Calculated properties

r2SCAN shifted to the HSE06 gap+SOC run on KPaO2S in P4mm finished: static refractive index n(0) = 2.10, optical dielectric constant = 4.39, n at 589 nm = 2.18, birefringence Δn at long wavelengths = 0.259, optical anisotropy Δn (589 nm) = 0.329, Abbe number V_d = 17
r2SCAN meta-GGA run on BaNiAuGa₂ in P4/nmm, No. 129 finished: ħω_p (intraband, unscreened) = 4.38 eV, smallest principal Drude plasma energy ħω_p = 2.84 eV, lowest plasmon energy = 11.50 eV, plasmonic FOM (−Re ε/Im ε) at 633 nm = 0.67, solar energy absorption of an opaque layer = 37 %, fraction of daylight transmitted by a 10-nm-thick film = 34 %
r2SCAN+U run on Ba₃Fe₂AlO₉ in P3̄m1, No. 164 finished: Bader partial charge averaged over Ba sites = 1.58 e, Bader partial charge averaged over Fe sites = 1.92 e, Bader partial charge averaged over Al sites = 2.58 e, Bader partial charge averaged over O sites = -1.24 e
r2SCAN+rVV10 run on BaSrMgAs₂ in Cmc2₁, No. 36 finished: distance to the convex hull = 50 meV per atom, cohesive energy (E_coh) = 3.67 eV per atom, D_calc = 4.38 g/cc
r2SCAN meta-GGA run on SrHfO₃ in R3̄, No. 148 finished: Hf–O nearest-neighbor distance = 2.05 angstrom, Sr–O nearest-neighbor distance = 2.45 angstrom
r2SCAN meta-GGA run on Fe6CN in R-3 finished: Fe–C nearest-neighbor distance = 1.93 angstrom, Fe–N nearest-neighbor distance = 1.93 angstrom
r2SCAN meta-GGA run on Cs₂Ni₂PaS₄ in C2/m, No. 12 finished: magnetization M = 0.00 μB/atom
r2SCAN+U run on Sr3CeFe2O9 in P-3m1 finished: magnetization M = 0.53 μB/atom
r2SCAN+rVV10 run on Sr2Sc2Sb2S in I4/mmm finished: average volume per atom = 28.2 Å^3/atom
r2SCAN+rVV10 run on K₃SmTm₂S₆ in C2/m, No. 12 finished: ΔE(VB1–VB2) = 0.00 eV
HSE06 hybrid DFT run on Mn₂SnS₄ in Fd3̄m, No. 227 finished: calculated smallest direct gap = 0.59 eV
r2SCAN+rVV10 run on Pd₃VTe₄ in R3m, No. 160 finished: V–Te nearest-neighbor distance = 2.57 angstrom, Pd–Te nearest-neighbor distance = 2.61 angstrom
HSE06 hybrid DFT run on Na₃Y₂PuS₆ in C2/m, No. 12 finished: calculated band gap = 2.45 eV
r2SCAN+rVV10 run on C16H15NO3 in P-1 finished: hole effective mass at 9° from the b axis = 21 m_e, effective mass of holes at 12° to the a-axis = 36 m_e
r2SCAN meta-GGA run on La₆In₅Ge in Cmmm, No. 65 finished: interband contribution to ε_2 at 3 eV = 11, interband contribution to ε_2 at 5 eV = 7.7
r2SCAN meta-GGA run on Ni₂IrSn₄ in C2/m, No. 12 finished: mean imaginary part of the interband dielectric function from 800 to 2500 nm = 27